amorphous InGaZnO4, O atom (bonded to 1 Ga and 2 Zn; 1.81 Å from the defect) at interstitial H (charge +1; as a hydroxyl; nearest metals Zn at 2.3 Å, Zn at 2.6 Å, Zn at 2.6 Å, Zn at 2.7 Å and Ga at 2.8 Å)
functional: r2SCAN
remark: not checked against measurements; a learned potential made the glass; without the cell's charged background, about 0.2 eV higher per unit of positive charge; with the core hole its sign may differ
initial-state O 1s binding-energy shift (relative to its element's mean in the defect-free film): 0.24 eV
initial-state O 1s binding-energy shift (relative to the same atom without the defect): 0.27 eV